formula	symmetry	system	method	remark	log10 of the equilibrium association constant K = [XY]/([X][Y]) in dilute solution at 100 °C (pair and free-solute concentrations per host atom)	log10 of the equilibrium association constant K = [XY]/([X][Y]) in dilute solution at 400 °C (pair and free-solute concentrations per host atom)
Ru	P63/mmc	Ni-O pair (Ni on Ru's site and interstitial O), 96-site supercell	PBEsol on rescaled r2SCAN geometries	not checked against measurements; only an order of magnitude, with no vibrational entropy	9.9	5.5
cubic molybdenum	Im-3m	substitutional Ru-Cl pair (both on Mo sites), supercell, N_sites = 108	PBEsol on rescaled r2SCAN geometries	not checked against measurements; only an order of magnitude, with no vibrational entropy	5.3	3.4
cubic copper	Fm-3m	substitutional Mn-P pair (both on Cu sites), supercell, N_sites = 108	PBEsol on rescaled r2SCAN geometries	not checked against measurements; only an order of magnitude, with no vibrational entropy	2.7	2.1
orthorhombic nickel monosilicide	Pnma	Al–C complex, with Al substituting for Si and C sitting off-center in the Ni vacancy,, isostructural with MnP, 96 atomic sites per supercell	DFT-r2SCAN	not checked against measurements; may include binding to the vacancy beside C; the interaction reaches far, so further shells and periodic images may matter; only an order of magnitude, with no vibrational entropy	4.3	2.7